Task: estimate the rev-vdW-DF2//r2SCAN+rVV10 result for the reaction [C4H9S]* + WCl5 → Cl* + [C4H9S]WCl4 at a full inhibitor layer of butanethiol (bound by BuSH → C4H9S* + ½ H2; 6.1 per nm²) on W (110), bare (1.48 nm² periodic slab model) (remark: not checked against measurements; a higher saddle may lie on the way; an inhibitor lifts off the surface, over an unknown barrier; includes a rearrangement of the surface; the top may be a constrained point on the way into the layer).
Answer: E_TS relative to the separated reactants 1.69 eV

Task: estimate the rev-vdW-DF2//r2SCAN+rVV10 result for the reaction [C10H22Si]H* + RuO4 → [C10H22Si]ORuO2(OH)* at a full inhibitor layer of (dimethylamino)dimethyl(octyl)silane (bound by SiMe2(nOct)(NMe2) + H* → SiC10H23* + C2H7N; 2.8 per nm²), less one molecule per cell, on a-SiO2 with an OH site density of 4.1 sites/nm² (1.45 nm² periodic slab model) (remark: not checked against measurements; one patch of a glass that a learned potential made; the reference layer relaxed to a lower form; the slab has a lower form).
Answer: E_TS relative to the separated reactants 0.61 eV, E_TS − E_IS, with the adsorbed state as initial state (IS) 0.99 eV and energy change of reaction from isolated reactants to adsorbed products -0.84 eV

Task: estimate the optB88-vdW//r2SCAN+rVV10 result for the reaction F* + HfCl4 → Cl* + HfFCl3 on amorphous HfO2 with a surface F density of 6.7 nm⁻² (1.19 nm² periodic slab model) (remark: r2SCAN+rVV10 missed its lab check on barriers; one patch of a glass that a learned potential made; the saddle may be that of another motion; the slab has a lower form).
Answer: E_TS relative to the separated reactants -1.03 eV

Q: What does rev-vdW-DF2//r2SCAN+rVV10 give for the reaction O-[C4H12NSi]* + HfCl4 → O-HfCl3* + [C4H12NSi]Cl at a full inhibitor layer of bis(dimethylamino)dimethylsilane (bound by SiMe2(NMe2)2 + H* → SiC4H12N* + C2H7N; 2.0 per nm²), less one molecule per cell, on amorphous MoO3 with 4.1 OH per nm² (a model of molybdenum's native oxide) (1.46 nm² cell) (remark: not checked against measurements; a surface atom is drawn up, over an unknown barrier; from a constrained structure, not a true saddle; one patch of a glass that a learned potential made; the reference layer relaxed to a lower form)?
A: The E_TS relative to the separated reactants is 0.73 eV and the E_TS − E_IS, with the adsorbed state as initial state (IS) is 1.73 eV.